DFT results

With r2SCAN+rVV10, we obtain for a substrate-free Hf₀.₅Zr₀.₅O₂ film 6 cation layers thick, cut parallel to the (110) plane of the tetragonal P42/nmc crystal (indexed using lattice parameters 3.6, 3.6 and 5.2 Å, alternating planes of hafnium and zirconium, uptake of 3 H₂O per 26 Å² cell on each face) (remark: this method missed its lab check) a surface energy γ (mean of both faces, relative to the crystal and free H2O at 0 K) of -0.63 J m⁻² and an integral adsorption energy per H₂O, starting from the uncovered film (negative for exothermic uptake) of -1.539 eV. With ωB97X-D3(BJ), we obtain for gaseous CoH(NH2)(CO)3 (remark: a species has a lower, rearranged form) a dipole moment of 0.76 D. Calculations on the gas-phase dissociative ionization e⁻ + SnMe2(CF3) → SnMe(CF3) + CH3⁺ + 2 e⁻ with r2SCAN-D4//ωB97X-D3(BJ) (remark: not checked against measurements) yield a thermodynamic threshold (T = 0 K) of 11.72 eV. With RPBE//r2SCAN+rVV10, we obtain for the etch step XeF2(g) → F (on 3 Ru) + XeF (on 2 Ru) (XeF2 breaking its Xe-F bond) on bare Ru(0001) (1.01 nm² cell) (remark: not checked against measurements) an energy change from the separated reactants to the product of -1.69 eV. With ωB97M-V//r2SCAN+rVV10, we obtain for acetic acid adsorbed on Si0.5Ge0.5(100)-(2×1), with one H on each dimer atom (not dissociated, surface concentration 0.82E14 cm-2) (remark: not checked against measurements; one random arrangement of the alloy; at best metastable, as a reacted form is lower in r2SCAN+rVV10) an energy of adsorption, negative when adsorption is favorable of -0.44 eV. Calculations on Zn/W co-substituted rutile TiO₂ (1 Zn and 1 W per 8 f.u., each replacing one Ti) (lowest-energy configuration found, relaxed to zero stress, space group P1, parent rutile axes with a ≤ b) with PBEsol (remark: not checked against measurements; functionals give different space groups; undoped rutile TiO2 comes out much too soft; includes local shifts around the defects) yield an average a-axis polar displacement of titanium atoms of 0.003 Å, an average b-axis polar displacement of titanium atoms of 0.001 Å and a polar displacement parallel to c averaged over titanium sites of 0.061 Å. Calculations on [SbCl₃(OH)]⁻(aq) (disphenoidal, singlet) with B3LYP-D4/C-PCM with no outer waters yield an oxygen–hydrogen bond length for the most positive hydrogen of 0.974 Å, a zero-point vibrational energy (ZPVE) of 40.4 kJ/mol and a coordination number of antimony of 4. With r2SCAN, we obtain for interstitial H in 4H-SiC (space group P63mc) (4H polytype, charge +1) a distance between H and its nearest C neighbour of 1.12 Å, a distance between H and its nearest Si neighbour of 1.73 Å, a d(H–C) for the 2nd closest C atom of 2.04 Å, a d(H–Si) for the 2nd–3rd nearest Si atoms of 2.11 Å and a H–C distance (3rd to 4th nearest C atoms) of 2.42 Å.